Computed values

crystal  symmetry  theory  remark  result
Pb3S2Br2  C2/m  PBEsol  -  reciprocal of the direction-averaged inverse hole effective mass 0.384 mₑ; shear modulus (VRH average) 7.02 GPa; Hill-averaged Young's modulus 18.57 GPa; Poisson's ratio (Hill) 0.322; polycrystalline longitudinal sound velocity 2.062 km s⁻¹; transverse acoustic velocity vT in polycrystalline form 1.057 km s⁻¹
Rb3YCl6  R-3  r²SCAN  doubtful  reciprocal of the direction-averaged inverse hole effective mass 4.907 mₑ
RbKCdO2  I4mm, no. 107  r²SCAN  -  reciprocal of the direction-averaged inverse hole effective mass 2.117 mₑ
Rb2K2SeS  Pmn21, no. 31  HSE12s  -  reciprocal of the direction-averaged inverse hole effective mass 1.743 mₑ; shear modulus (VRH average) 9.41 GPa; Hill-averaged Young's modulus 24.15 GPa; maximum phonon frequency at Γ (simulation cell) 188.2 cm⁻¹; ΔH_mix relative to RbKS (Pnma) and RbKSe (Pnma) 3.335 meV/atom; Poisson's ratio (Hill) 0.283
Pd3MgO6  Cmmm  r²SCAN+rVV10  doubtful  reciprocal of the direction-averaged inverse hole effective mass 1.454 mₑ
Bi2TeO6  Ccce, no. 68  PBEsol  -  reciprocal of the direction-averaged inverse hole effective mass 1.750 mₑ; shear modulus (VRH average) 35.35 GPa; Hill-averaged Young's modulus 96.18 GPa; Poisson's ratio (Hill) 0.360; polycrystalline longitudinal sound velocity 4.416 km s⁻¹
Cs2ZrCl4Br2  C2/m, no. 12  HSE06  doubtful  reciprocal of the direction-averaged inverse hole effective mass 3.190 mₑ
CuMg2GaS4  I-4  PBEsol+U  -  reciprocal of the direction-averaged inverse hole effective mass 0.617 mₑ
CaZnMo2O8  I-4, no. 82  r²SCAN  doubtful  reciprocal of the direction-averaged inverse hole effective mass 2.052 mₑ
CsLiAg2Br4  I222, no. 23  r²SCAN  -  reciprocal of the direction-averaged inverse hole effective mass 0.822 mₑ; maximum phonon frequency at Γ (simulation cell) 297.6 cm⁻¹
SrBiBS4  C2/m, no. 12  r²SCAN  -  reciprocal of the direction-averaged inverse hole effective mass 0.645 mₑ
Ag2Ga2GeO6  C2/m, no. 12  vdW-DF3-opt1  -  reciprocal of the direction-averaged inverse hole effective mass 1.866 mₑ
In3Ga3Se2STe3  P1  LDA  -  reciprocal of the direction-averaged inverse hole effective mass 0.224 mₑ
K2O  P42/mnm, no. 136  LDA (VWN)  doubtful  reciprocal of the direction-averaged inverse hole effective mass 4.384 mₑ
Cs2Be2Br3Cl3  P1, no. 1  r²SCAN  doubtful  reciprocal of the direction-averaged inverse hole effective mass 4.616 mₑ
BaSr4N2Te2  C2/m, no. 12  MS-B86bl  doubtful  reciprocal of the direction-averaged inverse hole effective mass 2.031 mₑ
In3GaAl2N6  P3m1  r²SCAN  -  reciprocal of the direction-averaged inverse hole effective mass 0.495 mₑ
K4AgCl5  R-3m, no. 166  PBEsol  -  reciprocal of the direction-averaged inverse hole effective mass 2.123 mₑ; shear modulus (VRH average) 6.22 GPa; Hill-averaged Young's modulus 17.16 GPa; elastic tensor component C11 29.04 GPa; elastic tensor component C12 24.14 GPa
BaSrH3Cl  C2/m  r²SCAN  -  reciprocal of the direction-averaged inverse hole effective mass 0.400 mₑ
ordered Si0.25Ge0.75S2  P1, no. 1  r²SCAN+D3(BJ)  -  reciprocal of the direction-averaged inverse hole effective mass 1.456 mₑ; maximum phonon frequency at Γ (simulation cell) 557.4 cm⁻¹; ΔH_mix relative to SiS2 (P21/c) and GeS2 (P21/c) 0.796 meV/atom
Cs3Sc2AlSb3H3  R3, no. 146  r²SCAN+SOC  doubtful  reciprocal of the direction-averaged inverse hole effective mass 2.970 mₑ
TiAuGa  F-43m  MS2  -  reciprocal of the direction-averaged inverse hole effective mass 1.222 mₑ
BaPdO3  P6322, no. 182  r²SCAN  -  reciprocal of the direction-averaged inverse hole effective mass 2.235 mₑ
ScBS3  C2/m, no. 12  r²SCAN+D3(BJ)-ATM+SOC  -  reciprocal of the direction-averaged inverse hole effective mass 0.758 mₑ